Simulation summary

Formula; System; Method; Remark; Result
an As vacancy near the interface of Al2O3 on As-terminated In0.5Ga0.5As(001); 9.7 Å into the In0.5Ga0.5As from interface 1, the upper As-terminated (001) face of In0.5Ga0.5As against Al2O3, at a site bonded to 2 Ga + 2 In; HSE06; one site in one model; "M_tot (spin) for charge state -2 1 μB; minimum Ga-In distance across the vacancy (q = -2) 2.77 Å; largest local magnetic moment by Hirshfeld analysis, on In, charge state -2 0.17 μB"
three-Ga-backed N dangling-bond trap near the Si3N4-on-GaN(1-100) interface; distance from interface 2 into the GaN: 1.1 Å; HSE06; one site in one model; "M_tot (spin) for charge state 0 1 μB; closest-neighbor bond length of the N atom, to Ga, charge state 0 1.894 Å; partial charge of the nitrogen atom from intrinsic atomic orbitals, charge state 0 -0.59 e; largest local magnetic moment by Hirshfeld analysis, on N, charge state 0 0.73 μB"
V_C near the interface of SiO2 on the 4H polytype of SiC, (11-20) face; 4H-SiC region, 6.9 Å from interface no. 1, 4 Si in the site's first coordination shell; HSE06; one site in one model; "M_tot (spin) for charge state +2 0.00 μB; shortest Si-Si distance across the vacancy in charge state +2 3.26 Å"
Al vacancy close to the SiO2/Al0.25Ga0.75N interface for the two polar orientations of Al0.25Ga0.75N; 5.9 Å from interface 1 toward the Al0.25Ga0.75N bulk, metal-polar (0001) Al0.25Ga0.75N/SiO2 boundary, bonds to 4 N; HSE06; one site in one model; "M_tot (spin) for charge state -3 0.00 μB; shortest N-N distance across the vacancy in charge state -3 3.52 Å"
O interstitial near the amorphous SiO2/amorphous InGaZnO4 interface; InGaZnO4 (amorphous), 5.7 Å in from interface 1, first coordination shell 1 In + 1 O + 1 Zn at defect charge +2 vs. 2 Ga + 1 In + 1 Zn at -2; HSE06; "one site in one model; the defect moves or rebonds away from this site; its depth differs with its charge"; "M_tot (spin) for charge state -2 0.00 μB; closest-neighbor bond length of the O atom, to Ga, charge state -2 1.910 Å; partial charge of the oxygen atom from intrinsic atomic orbitals, charge state -2 -0.88 e"